DFT results

According to PBEsol, the AsCuSiZr (100) surface [P4/nmm, #129] (film thickness 3.6 Å) has a surface energy per unit area of 1.66 J m⁻².